compound & case & method & remark & out-of-plane IR intensity per cell [km/mol] \\
\hline
H/Si(001)-(2×1) (fully covered apart from the reacting sites) & band of the antisymmetric Ge-H stretch of GeH3 bonded to Ge (4 modes per cell) at the reacting site after the step Ge2H6(g) → GeH3* + GeH3* (at neighbouring atoms of two dimers in one row (bare Ge and bare Ge)), 2.4 nm² supercell & PBEsol & not checked against measurements; the product may have lower forms & 18 \\
amorphous SiO2 with 4.1 OH per nm² & band of the rock of CH2 bonded to C and N (mixed with the rock of CH3 bonded to C; rock of CH3 bonded to N; the higher in wavenumber of 2 such; 2 modes per cell) at the reacting site before the step O-H* + O-Hf(NEtMe)3* → (O)2Hf(NEtMe)2* + HNEtMe (earlier: Hf(NEtMe)4 binds at O-H and loses NEtMe as HNEtMe), 1.5 nm² cell & rev-vdW-DF2 & not checked against measurements; one small patch, and a learned potential made the glass & 2.1 \\